DFT results

[PET-OMAD-S+D3(BJ) (machine-learned potential)] Mo₅S₃Se₇ (Cm, no. 8): compression modulus = 73 GPa
[HSE06+D3] TaNb₂Se₆H₃ (Cm, no. 8): compression modulus = 47 GPa
[PET-OMAD-S (machine-learned potential)] Zr₃Sc₅Pb₈ (Cm, no. 8): compression modulus = 73 GPa
[MACE-MPA-0 (machine-learned potential)] Ir₈In (I4/mmm, no. 139): compression modulus = 331 GPa
[optB88-vdW] KLiNb₂O₆ (R3, no. 146): compression modulus = 48 GPa
[GGA-PBEsol] SrCaY₄O₈ (Amm2, no. 38): compression modulus = 128 GPa
[GGA-PBEsol] Cs₂CaCd₂S₄ (C2/m, no. 12): compression modulus = 29 GPa
[GGA-PBEsol] Sr₂RhAuC (P4/mmm, no. 123): compression modulus = 70 GPa
[vdW-DF3-opt2] CsHBr₂ (I4/mcm, no. 140): compression modulus = 13 GPa
[GGA-PBEsol] V₄AlC₂P (P6̄m2, no. 187): compression modulus = 205 GPa
[rVV10] Hf₂SnSe₅Te (Cm, no. 8): compression modulus = 30 GPa
[GGA-PBEsol] Ru₂ZnAl₃ (P4/mmm, no. 123): compression modulus = 169 GPa
[r²SCAN] Zn₂Cd₂S₃Se (Pmm2, no. 25): compression modulus = 66 GPa
[PET-OMAD-S (machine-learned potential)] ScPdP (P6̄2m, no. 189): compression modulus = 136 GPa
[PET-OMat-S+D3(BJ) (machine-learned potential)] Al2Ga4N2P3As (P1): compression modulus = 98 GPa
[MACE-MPA-0+D3(BJ) (machine-learned potential)] LiNbSO (C2/m): compression modulus = 115 GPa